First-principles data

compound & symmetry & system & functional & contact contribution to the magnetic hyperfine field at the Fe site [T] \\
\hline
FeNi$_3$ & I4/mmm & element: Fe & r²SCAN, contact part & 12.6 \\